Calculated properties

## clean (111) surface of aluminum, surface Al atom (bonded to 6 Al, and to Cl of the adsorbate; 0.3 Å above the adsorbate-free surface's top heavy atom) beside the adsorbed product of the step HfCl4 → HfCl3* + Cl*, at a coverage of 0.91/nm²
r2SCAN ΔSCF on r2SCAN+rVV10 geometries results
remark: its lab check passed, but had no case like this; the product may have lower forms
Al 2p3/2 binding energy (referenced to the Fermi level, calibrated to one measured line): 73.02 eV
ΔBE(Al 2p3/2) vs. the substrate peak: 0.37 eV
initial-state Al 2p3/2 chemical shift referenced to the substrate signal: 0.26 eV
Al 2p3/2 core-level shift from the substrate line (final-state part only): 0.11 eV

## α-cristobalite SiO₂(101) slab terminated by 2.4 Me3SiO and 2.4 OH groups per nm² of surface, Al atom (bonded to 3 C, and to O of the surface) of intact adsorbed AlMe3, at a coverage of 0.61/nm²
PBEsol ΔSCF on r2SCAN+rVV10 geometries results
remark: its lab check passed, but had no case like this; one of several forms of this termination; its calibration, in a metal, may not carry over
Al 2p3/2 BE (vs. E_vac of the adsorbate-free surface, one-point calibration to experiment): 77.13 eV

## NH₂/NH-terminated a-Si₃N₄ (4.3 NH₂ nm⁻², 4.3 NH nm⁻²), Al atom (bonded to 2 C and Cl, and to N of the surface) of intact adsorbed AlMe2Cl, at a coverage of 0.86/nm²
PBEsol ΔSCF on r2SCAN+rVV10 geometries results
remark: its lab check passed, but had no case like this; one small patch, and a learned potential made the glass; the surface is metastable, as it has a lower form; its calibration, in a metal, may not carry over
Al 2p3/2 BE (vs. E_vac of the adsorbate-free surface, one-point calibration to experiment): 76.90 eV

## amorphous Al₂O₃ bearing 7.2 OH groups per square nanometer, surface Al atom (bonded to 5 O, and to O of the adsorbate; 1.9 Å below the adsorbate-free surface's top heavy atom) beside intact adsorbed acetylacetone (enol), at a coverage of 0.90/nm²
PBEsol ΔSCF on r2SCAN+rVV10 geometries results
remark: one small patch, and a learned potential made the glass; the surface is metastable, as it has a lower form; its calibration, in a metal, may not carry over
Al 2p3/2 BE (vs. E_vac of the adsorbate-free surface, one-point calibration to experiment): 79.66 eV

## bare RuAl (110) substrate, Al atom (bonded to 3 Cl, and to 2 Ru and Al of the surface) of intact adsorbed AlCl3, at a coverage of 1.00/nm²
PBEsol ΔSCF on r2SCAN+rVV10 geometries results
remark: its lab check passed, but had no case like this; its calibration, in a metal, may not carry over; at best metastable, as a reacted form is lower
Al 2p3/2 binding energy (referenced to the Fermi level, calibrated to one measured line): 73.79 eV

## bare NiAl (110) substrate, surface Al atom (bonded to 6 Ni and 4 Al, and to C of the adsorbate; level with the adsorbate-free surface's top heavy atom) beside reacted CF (split into C (on Al and Ni) and F (on Al)), at a coverage of 1.08/nm²
r2SCAN ΔSCF on r2SCAN+rVV10 geometries results
remark: its lab check passed, but had no case like this; its calibration, in a metal, may not carry over; other products may be lower
Al 2p3/2 binding energy (referenced to the Fermi level, calibrated to one measured line): 72.59 eV

## AlN(0001) surface with three F atoms per four surface Al atoms, surface Al atom (bonded to 3 N and 2 F; 1.7 Å below the adsorbate-free surface's top heavy atom) beside reacted SiCl4 (split into Cl3Si (on F) and Cl (on Al)), at a coverage of 1.00/nm²
PBEsol ΔSCF on r2SCAN+rVV10 geometries results
remark: its lab check passed, but had no case like this; the slab has an unscreened polarization field; the slab's own field lowers the top's lines by roughly 0.55 eV against the substrate's; its calibration, in a metal, may not carry over; other products may be lower
Al 2p3/2 BE (vs. E_vac of the adsorbate-free surface, one-point calibration to experiment): 80.71 eV

## (100)-oriented Si₀.₅Ge₀.₅ with a bare surface (tilted dimers, p(2×2) superstructure), Al atom (in C4H10Al; bonded to 2 C, and to Ge of the surface) of reacted AlEt3 (split into C4H10Al (on Ge) and C2H5 (on Si)), at a coverage of 0.82/nm²
r2SCAN ΔSCF on r2SCAN+rVV10 geometries results
remark: its lab check passed, but had no case like this; one random arrangement of the alloy; its calibration, in a metal, may not carry over; other products may be lower
Al 2p3/2 BE (vs. E_vac of the adsorbate-free surface, one-point calibration to experiment): 77.99 eV

## gaseous hydridodimethylaluminium (AlHMe2), Al atom (bonded to H and 2 C), isolated molecule
RPBE ΔSCF on r2SCAN+rVV10 geometries results
remark: its lab check passed, but lacked some of these elements; its calibration, in a metal, may not carry over
Al 2p3/2 core ionization energy (vacuum-level reference, calibrated using one measured peak): 79.75 eV